| crystal | symmetry | method | remark | optical absorption edge at 1 μm⁻¹ (direct transitions only) [eV] | theoretical absorption onset relative to the band gap [eV] | optical absorption edge at 10 μm⁻¹ (direct transitions only) [eV] | direct optical absorption coefficient α at λ = 589 nm [per μm] | η_max of an ideal 0.5 μm thick solar cell (direct transitions only) [%] |
|---|---|---|---|---|---|---|---|---|
| KCaLaCl6 | P-31c, No. 163 | r2SCAN+rVV10 shifted to the HSE06 gap | - | 6.72 | 0.13 | 7.03 | 0.00 | 0.0 |
| Fr2Cu3SnF12 | R-3m | r2SCAN shifted to the HSE06 gap | - | 5.04 | 0.38 | 5.70 | 0.00 | 0.0 |
| RaTa2O6 | Pbam, No. 55 | r2SCAN shifted to the HSE06 gap | - | 5.02 | 0.71 | 5.23 | 0.00 | 0.0 |
| C15H15NO5 | P-1, No. 2 | r2SCAN+rVV10 shifted to the HSE06 gap | - | 3.50 | 0.09 | 3.56 | 0.00 | 1.2 |
| K2TiF5 | Pnma, No. 62 | r2SCAN+U shifted to the HSE06 gap | - | 3.39 | 0.14 | 7.97 | 0.00 | 0.9 |
| KBa2V2F11 | C2/m, No. 12 | r2SCAN+U shifted to the HSE06 gap | - | 6.32 | 2.68 | 6.34 | 0.00 | 0.0 |
| C12H19NO3 | P1, No. 1 | r2SCAN+rVV10 shifted to the HSE06 gap | - | 5.52 | 0.03 | 5.70 | 0.00 | 0.0 |
| PbHBrF2 | P21/m | r2SCAN shifted to the HSE06 gap | - | 4.70 | 0.43 | 4.78 | 0.00 | 0.0 |
| Co-1212 (Sr2YCu2CoO7) | - | r2SCAN+U shifted to the HSE06 gap | - | 2.98 | 0.16 | 3.38 | 0.00 | 4.3 |
| C9H18N2O3S | P2_1, No. 4 | r2SCAN+rVV10 shifted to the HSE06 gap | - | 6.31 | 0.05 | 6.37 | 0.00 | 0.0 |
| Ba2Ho(BO3)2Cl | P2_1/m, No. 11 | r2SCAN shifted to the HSE06 gap | 4f levels left out | 6.38 | 0.56 | 7.41 | 0.00 | 0.0 |
| LiLuMnO3 | Cmcm | r2SCAN+U shifted to the HSE06 gap | - | 3.04 | 0.15 | 4.43 | 0.00 | 3.7 |
| CsAgCu2Br4 | I222 | r2SCAN+rVV10 shifted to the HSE06 gap | - | 4.14 | 0.82 | 4.60 | 0.00 | 0.0 |
| BiGa3(BO3)4 | R32, No. 155 | r2SCAN shifted to the HSE06 gap+SOC | - | 4.38 | 0.00 | 4.53 | 0.00 | 0.0 |
| Cu3(SeO3)2Cl2 | P-1, No. 2 | r2SCAN shifted to the HSE06 gap | - | 3.27 | 0.14 | 3.41 | 0.00 | 2.5 |
| CsSb4F13 | I-4, No. 82 | r2SCAN shifted to the HSE06 gap | - | 6.31 | 0.27 | 6.52 | 0.00 | 0.0 |
| YAg3F6 | R-3c, No. 167 | r2SCAN shifted to the HSE06 gap | - | 4.11 | 0.63 | 5.83 | 0.00 | 0.1 |
| C8H16F4O2Te | P-1 | r2SCAN+rVV10 shifted to the HSE06 gap | - | 5.92 | 0.10 | 5.97 | 0.00 | 0.0 |
| stillwellite-type NdSiBO5 | P3_1, No. 144 | r2SCAN shifted to the HSE06 gap | 4f levels left out | 7.64 | 0.43 | 7.91 | 0.00 | 0.0 |
| KH7C3O3 | C2/m, No. 12 | r2SCAN+rVV10 shifted to the HSE06 gap | - | 6.11 | 0.59 | 6.67 | 0.00 | 0.0 |
| BeIBr | Ima2, No. 46 | r2SCAN+rVV10 shifted to the HSE06 gap | - | 5.71 | 0.21 | 6.11 | 0.00 | 0.0 |
| Li2In2SiS6 | Cc, No. 9 | r2SCAN shifted to the HSE06 gap | - | 3.53 | 0.27 | 4.27 | 0.00 | 1.3 |
| C6H7NO2S (benzenesulfonamide) | Pc, No. 7 | r2SCAN+rVV10 shifted to the HSE06 gap | - | 4.93 | 0.01 | 5.02 | 0.00 | 0.0 |
| K3NaZr2O6 | C2/m, No. 12 | r2SCAN shifted to the HSE06 gap | - | 6.09 | 0.20 | 6.32 | 0.00 | 0.0 |
| NdErO2(CN2) | P3m1, No. 156 | r2SCAN shifted to the HSE06 gap | 4f levels left out | 5.61 | 0.52 | 5.81 | 0.00 | 0.0 |
| novgorodovaite (Ca2(C2O4)Cl2·2H2O) | - | r2SCAN shifted to the HSE06 gap | - | 5.40 | 0.14 | 6.26 | 0.00 | 0.0 |
| K2WO2F4 | C2/m, No. 12 | r2SCAN shifted to the HSE06 gap | - | 4.31 | 0.13 | 5.85 | 0.00 | 0.0 |
| CsBe2UF8 | R32 | r2SCAN+U shifted to the HSE06 gap | - | 3.54 | 0.27 | 4.53 | 0.00 | 0.4 |
| HfNF | R-3m, No. 166 | r2SCAN shifted to the HSE06 gap | - | 3.81 | 0.17 | 5.08 | 0.00 | 0.5 |
| KTlSO4 | P2_1/m, No. 11 | r2SCAN shifted to the HSE06 gap | - | 5.93 | 0.05 | 6.16 | 0.00 | 0.0 |
| Bi2S6O21 | P-1, No. 2 | r2SCAN shifted to the HSE06 gap | - | 6.01 | 0.06 | 6.35 | 0.00 | 0.0 |
| Nd3O3(PO4) | C2/m, No. 12 | r2SCAN shifted to the HSE06 gap | 4f levels left out | 5.80 | 0.19 | 6.93 | 0.00 | 0.0 |